Calculated properties

| compound | space group | case | functional | surface energy [J/m2] |
|---|---|---|---|---|
| Rb2PdPtO4 | Amm2 | (010) surface, 7.3 Å film | DFT-PBEsol | 0.19 |